* AlB5N3P3 (Cm): PBEsol formation enthalpy -0.38 eV per atom
* N2NbO4Sr2Ta (P4cc, tetragonal): PBEsol formation enthalpy -2.45 eV per atom
* PtSiTi (P-62m, hexagonal): PBEsol formation enthalpy -1.03 eV per atom
* AgSe2O5 (C2/c): r2SCAN+D3(BJ) formation enthalpy -0.67 eV per atom